- hexagonal BaMnS3 (space group P63/mmc): DFT (LDA) (remark: doubtful) DOS within ~0.2 eV of E_F 0.213 states/eV per atom, spin polarization near E_F -21.83 %